DFT results

MACE-MPA-0 (machine-learned potential) predicts that PtNi4Si5 in P4/mmm has an energy of formation of -0.3 eV/atom. rev-vdW-DF2 predicts that WReTe4 in P-6m2 has an energy of formation of 0.1 eV/atom. PBE predicts that ordered In0.5Sc0.5N in P3m1 (P3m1 order with 38% unlike pairs) (remark: doubtful: it includes the strain energy of another functional's geometry) has an energy of formation of -0.8 eV/atom. PBE predicts that Ti2HfCN2 in I4/mmm has an energy of formation of -1.4 eV/atom. r²SCAN gives ordered CdSe0.5Te0.5 in P-3m1 an energy of formation of -0.5 eV/atom. PBE+U predicts that Rb2Co3O4 in C2/c has an energy of formation of -1.3 eV/atom. PBE gives FeNiO2 in Imma an energy of formation of -0.7 eV/atom. MACE-MPA-0 (machine-learned potential) gives Mo2TiNbN4 in Pmmm an energy of formation of -0.8 eV/atom. As measured, CrN (Fm-3m) has a formation enthalpy of -123.1 kJ/mol (298 K). PBEsol gives CrN in P-6m2 an energy of formation of -0.7 eV/atom. LDA predicts that ordered Cs0.5Rb0.5MgI3 in P-6m2 has an energy of formation of -1.6 eV/atom. PBEsol predicts that ordered Mg0.5Zn0.5Te in Pmn21 has an energy of formation of -0.6 eV/atom. PET-OMat-S (machine-learned potential) predicts that RhRu2Ag in P3m1 has an energy of formation of 0.1 eV/atom. LDA gives ordered In0.75Ga0.25Sb in P-43m an energy of formation of -0.1 eV/atom. PBE predicts that Li5AsO in F-43m (remark: doubtful: it includes the strain energy of another functional's geometry) has an energy of formation of -0.8 eV/atom. LDA predicts that KCuO in P4/mmm (remark: doubtful: it includes the strain energy of another functional's geometry) has an energy of formation of -1.0 eV/atom. PBEsol gives Sc3BiO6 in R32 (R3 order with 38% unlike pairs) an energy of formation of -3.0 eV/atom.